DFT results

According to r2SCAN, a lead atom occupying a hafnium lattice site (Pb_Hf) in Hf3Zn3N (#227) (1/12 substitution) has a ΔE_sub of 3.4 eV.

At the PBEsol level, C substituting for B in SrRh2B2 (Fddd) (1 in 12) shows a ΔE_sub of 1.3 eV.

At the SevenNet-l3i5 (machine-learned potential) level, Mg substituting for Ca (site 1 of 2) in Ca2Al3Si4 (P21) (1 in 8) shows a ΔE_sub of 1.4 eV.

At the PET-OMat-S (machine-learned potential) level, a molybdenum atom occupying a titanium lattice site (Mo_Ti) in TiTaSn4 (#140) (1/4 substitution) shows a ΔE_sub of 1.3 eV.

At the PET-OMat-S (machine-learned potential) level, a bromine atom occupying an iodine lattice site (Br_I) (site 2 of 2) in Na2GaI3 (#71) (1/27 substitution) shows a ΔE_sub of -0.5 eV.

According to HSE06, an indium atom occupying an aluminum lattice site (In_Al) in cubic Laves phase LaAl2 (1/16 substitution) has a ΔE_sub of 0.0 eV.

At the r2SCAN level, a platinum atom occupying a germanium lattice site (Pt_Ge) in hexagonal Mn3Ge (1/6 substitution) shows a ΔE_sub of -0.1 eV.

According to optB86b-vdW, an iron atom occupying a scandium lattice site (Fe_Sc) in Sc2C (#164) (1/18 substitution) (remark: doubtful: it includes the strain energy of another functional's geometry) has a ΔE_sub of 1.6 eV.

At the AM05 level, Ga substituting for Co in RhCoAl2 (Fm-3m) (1 in 8) shows a ΔE_sub of 2.1 eV.

According to r2SCAN, a silicon atom occupying a gallium lattice site (Si_Ga) (site 3 of 7) in Ga7P2As4Sb (#160) (1/21 substitution) (remark: doubtful) has a ΔE_sub of 1.4 eV.

According to LDA, a silicon atom occupying a lithium lattice site (Si_Li) (4-fold site) in anticotunnite Li2O (1/32 substitution) (remark: doubtful: it includes the strain energy of another functional's geometry) has a ΔE_sub of 4.5 eV.

At the SevenNet-0 (machine-learned potential) level, an iridium atom occupying a tantalum lattice site (Ir_Ta) (3-fold site) in Ba5Ta4O15 (#164) (1/4 substitution) shows a ΔE_sub of 8.4 eV.

At the LDA level, a lead atom occupying a magnesium lattice site (Pb_Mg) in MgC2 (#136) (1/16 substitution) (remark: doubtful: it includes the strain energy of another functional's geometry) shows a ΔE_sub of 4.1 eV.

According to PBEsol, an arsenic atom occupying an oxygen lattice site (As_O) (site 2 of 3) in WPO5 (#15) (1/20 substitution) has a ΔE_sub of 5.0 eV.

According to LDA, a nitrogen atom occupying a sulfur lattice site (N_S) (3-fold site) in MgTi4S8 (#166) (1/32 substitution) (remark: doubtful: it includes the strain energy of another functional's geometry) has a ΔE_sub of 0.6 eV.

At the MACE-MPA-0 (machine-learned potential) level, a tin atom occupying a gallium lattice site (Sn_Ga) (site 2 of 3) in Ga3Al5As7Sb (#8) (1/6 substitution) shows a ΔE_sub of 0.8 eV.

At the r2SCAN+D3(BJ)-ATM level, an arsenic atom occupying a selenium lattice site (As_Se) in Cd2SeTe (#26) (1/8 substitution) (remark: doubtful: it includes the strain energy of another functional's geometry) shows a ΔE_sub of 2.1 eV.

According to MACE-MPA-0 (machine-learned potential), a selenium atom occupying a phosphorus lattice site (Se_P) in BaSrPd2P2 (#164) (1/8 substitution) has a ΔE_sub of -1.0 eV.

At the r2SCAN+rVV10 level, a chromium atom occupying a manganese lattice site (Cr_Mn) in MnBiAsO5 (#2) (1/4 substitution) (remark: doubtful: it includes the strain energy of another functional's geometry) shows a ΔE_sub of 0.7 eV.

According to HSE06, Pb substituting for Si (4-fold site) in La2Cu4ZnSi3 (C222) (1 in 9) has a ΔE_sub of 0.4 eV.

According to HSE06, a copper atom occupying a cadmium lattice site (Cu_Cd) (site 2 of 3) in Cd2HgS3 (#1) (1/12 substitution) (remark: doubtful: it includes the strain energy of another functional's geometry) has a ΔE_sub of 1.9 eV.

At the PET-OMat-S (machine-learned potential) level, a tin atom occupying a cobalt lattice site (Sn_Co) in D019 WCo3 (#194) (1/18 substitution) shows a ΔE_sub of 1.9 eV.

At the r2SCAN level, a zinc atom occupying an aluminum lattice site (Zn_Al) in InGa2AlP4 (#82) (1/5 substitution) shows a ΔE_sub of 1.6 eV.

At the PBEsol level, S substituting for O (site 4 of 4) in Ba3Sn2O7 (Cmmm) (1 in 14) shows a ΔE_sub of 1.2 eV.